First-principles data

When a (010)-oriented FeBaN₃ surface (C2/m) (d_slab = 8.9 Å) is calculated with DFT (PBEsol), the specific surface energy is 0.5 J/m^2.

We ran WC on a (112̄0)-oriented AgAu surface (P6̄m2) (d_slab = 5.7 Å) (remark: doubtful: it includes the strain energy of another functional's geometry) and found that its specific surface energy is 1.3 J/m^2.

When the (010) surface of Sc2Se3 (Fddd) (8.0 Å film) is calculated with DFT (r2SCAN), the specific surface energy is 0.5 J/m^2.

When a (001)-oriented AlMo surface (Fd3̄m) (d_slab = 7.7 Å) is calculated with r²SCAN+SOC (remark: doubtful: it includes the strain energy of another functional's geometry), the specific surface energy is 2.5 J/m^2.

When a (001)-oriented Co₂Rh surface (P4/nmm) (d_slab = 10.4 Å) is calculated with hybrid DFT (HSE06) (remark: doubtful: it includes the strain energy of another functional's geometry), the specific surface energy is 1.9 J/m^2.

When a (101̄0)-oriented AuHf₆As₂ surface (P6̄2m) (d_slab = 19.3 Å) is calculated with rev-vdW-DF2 (remark: doubtful: it includes the strain energy of another functional's geometry), the specific surface energy is 1.9 J/m^2.

We ran rVV10 on a (100)-oriented SnIr₂U₂ surface (P4/mbm) (d_slab = 3.8 Å) (remark: doubtful) and found that its specific surface energy is 1.7 J/m^2.

When the (10-10) surface of CuPd6AuSn4 (P-3m1) (7.8 Å film) is calculated with DFT (r2SCAN), the specific surface energy is 1.0 J/m^2.

When the (11-20) surface of La2PdCuGe2 (P-6m2) (4.3 Å film) is calculated with DFT (PBEsol), the specific surface energy is 1.3 J/m^2.

When a (101̄0)-oriented Sc₂C surface (P3̄m1) (d_slab = 11.4 Å) is calculated with DFT (PBEsol) (remark: doubtful: the cells may differ in a second way, such as a distortion that only some of them made, so their differences needn't come from the stated change), the specific surface energy is 1.6 J/m^2.

When a (112̄0)-oriented Al₃Cu₂Ni₂ surface (R3m) (d_slab = 5.4 Å) is calculated with DFT (r2SCAN), the specific surface energy is 1.5 J/m^2.

When a (110)-oriented ordered Cs₀.₈K₀.₂Au surface (P4/mmm) (d_slab = 8.8 Å) is calculated with PET-MAD-S 1.6+D3(BJ) (machine-learned potential), the specific surface energy is 0.3 J/m^2.